Simulation summary

Q: What does RPBE//r2SCAN+rVV10 give for the reaction Al(Me2amd)* + 2 F* → Al vacancy + AlF2(Me2amd)(g) (Me2amd = N,N'-dimethylacetamidinate) at a top Al atom (originally bonded to 5 F) on alpha-AlF3 (01-12), 5-fold coordinated site (1.92 nm² cell) (remark: not checked against measurements)?
A: The desorption energy (E_des) of the etch product is 2.82 eV.

Task: estimate the RPBE//r2SCAN+rVV10 result for the reaction ZnCl2(THF)* + 2 H* (on O) → Zn vacancy holding 2 H + ZnCl2(THF)(g) at a top Zn atom (originally bonded to 3 O) on wurtzite-type ZnO(10-10), clean surface (1.34 nm² cell) (remark: not checked against measurements; a state may be metastable).
Answer: desorption energy (E_des) of the etch product 1.22 eV

Q: What does HSE06-D3(BJ)//r2SCAN+rVV10 give for the reaction Hf(OiPr)4* + 4 H* (on O) → Hf vacancy holding 4 H + Hf(OiPr)4(g) at a top Hf atom (originally bonded to 6 O) on clean m-HfO2(-111) (1.31 nm² cell) (remark: not checked against measurements; crowded by its periodic images; the last uptake includes an O atom's return to its site)?
A: The desorption energy (E_des) of the etch product is 4.73 eV.

Task: estimate the r2SCAN+rVV10 result for the reaction Sc(acac)3* → Sc vacancy + Sc(acac)3(g) at a top Sc atom (originally bonded to 6 F) on sixfold-coordinated site on ScF3(100) (1.62 nm² cell) (remark: not checked against measurements; a state may be metastable; crowded by its periodic images; includes a rearrangement of the surface; the vacancy's form may be peculiar to r2SCAN+rVV10).
Answer: desorption energy (E_des) of the etch product 3.02 eV

Task: estimate the rev-vdW-DF2//r2SCAN+rVV10 result for the reaction Fe(acac)* + Cl* → Fe vacancy + FeCl(acac)(g) at a top Fe atom (originally bonded to 5 Cl) on FeCl2(10-14) (1.50 nm² cell) (remark: not checked against measurements; includes a rearrangement of the surface; its electronic state is in doubt; the vacancy's form may be peculiar to r2SCAN+rVV10).
Answer: desorption energy (E_des) of the etch product 1.00 eV

Q: What does ωB97M-V//r2SCAN+rVV10 give for the reaction Al(C2H5)* + 2 F* → Al vacancy + AlF2(C2H5)(g) at a top Al atom (originally bonded to 3 O and 3 F) on fluorinated α-Al2O3(0001), with 15.3 F per nm² (1.37 nm² cell) (remark: not checked against measurements)?
A: The desorption energy (E_des) of the etch product is 3.32 eV.

Q: What does HSE06-D3(BJ)//r2SCAN+rVV10 give for the reaction Zn(en)* + 2 Cl* → Zn vacancy + ZnCl2(en)(g) (en = ethylenediamine) at a top Zn atom (originally bonded to 4 Cl) on δ-ZnCl2(100) (1.82 nm² cell) (remark: not checked against measurements)?
A: The desorption energy (E_des) of the etch product is 2.23 eV.

Task: estimate the HSE06-D3(BJ)//r2SCAN+rVV10 result for the reaction Hf(PMe3)* + 4 F* → Hf vacancy + HfF4(PMe3)(g) at a top Hf atom (originally bonded to 6 F) on (100) surface of HfF4 (1.52 nm² cell) (remark: not checked against measurements).
Answer: desorption energy (E_des) of the etch product 4.07 eV

Task: estimate the RPBE//r2SCAN+rVV10 result for the reaction Ga(CH3)3* → Ga vacancy + Ga(CH3)3(g) at a top Ga atom (originally bonded to 5 F) on GaF3(01-12) at its fivefold site (2.01 nm² cell) (remark: not checked against measurements; a state may be metastable).
Answer: desorption energy (E_des) of the etch product 0.46 eV

Task: estimate the HSE06-D3(BJ)//r2SCAN+rVV10 result for the reaction Hf(hfac)2* + 2 F* → Hf vacancy + HfF2(hfac)2(g) at a top Hf atom (originally bonded to 6 F) on (100) surface of HfF4 (1.52 nm² cell) (remark: not checked against measurements; a state may be metastable; crowded by its periodic images).
Answer: desorption energy (E_des) of the etch product 3.33 eV

Task: estimate the HSE06-D3(BJ)//r2SCAN+rVV10 result for the reaction Cu(en)* + 2 Cl* → Cu vacancy + CuCl2(en)(g) (en = ethylenediamine) at a top Cu atom (originally bonded to 4 Cl) on (001) surface of CuCl2 (1.67 nm² cell) (remark: not checked against measurements; a lower magnetic state may exist; its electronic state is in doubt).
Answer: desorption energy (E_des) of the etch product 2.68 eV

Q: What does RPBE//r2SCAN+rVV10 give for the reaction Mg(HCOO)2* + 2 H* (on O) → Mg vacancy holding 2 H + Mg(HCOO)2(g) at a top Mg atom (originally bonded to 5 O) on adsorbate-free MgO(100) (1.41 nm² cell) (remark: not checked against measurements; a state may be metastable)?
A: The desorption energy (E_des) of the etch product is 1.46 eV.

Task: estimate the HSE06-D3(BJ)//r2SCAN+rVV10 result for the reaction NiBr2* → Ni vacancy + NiBr2(g) at a top Ni atom (originally bonded to 5 Cl) on (10-14) surface of NiCl2 (1.44 nm² cell) (remark: not checked against measurements).
Answer: desorption energy (E_des) of the etch product 3.35 eV

Q: What does rev-vdW-DF2//r2SCAN+rVV10 give for the reaction ZrBr3* + F* → Zr vacancy + ZrFBr3(g) at a top Zr atom (originally bonded to 6 F) on β-ZrF4(-111) (1.80 nm² cell) (remark: not checked against measurements; a state may be metastable)?
A: The desorption energy (E_des) of the etch product is 1.29 eV.

Task: estimate the rev-vdW-DF2//r2SCAN+rVV10 result for the reaction GaCl3(PMe3)* + 3 H* (on O) → Ga vacancy holding 3 H + GaCl3(PMe3)(g) at a top Ga atom (originally bonded to 3 O) on clean β-Ga2O3(010) (1.37 nm² cell) (remark: not checked against measurements; a state may be metastable; the surface is metastable, as it has a lower form).
Answer: desorption energy (E_des) of the etch product 2.68 eV

Q: What does RPBE//r2SCAN+rVV10 give for the reaction Al(acac)3* → Al vacancy + Al(acac)3(g) at a top Al atom (originally bonded to 4 F and 2 O) on amorphous AlOF (in a rebuilt form of the surface, 1.39 nm² cell) (remark: not checked against measurements; a state may be metastable; crowded by its periodic images; one site of one small amorphous model)?
A: The desorption energy (E_des) of the etch product is -0.44 eV.